Compound, Symmetry, Theory, Remark, Energy of mixing from HgS and CdS in the P42/mnm structure [meV/atom]
Cd3HgS4, Amm2, CAM-B3LYP, doubtful: it includes the strain energy of another functional's geometry, 1.595
CdHg3S4, Amm2, r2SCAN, -, 3.161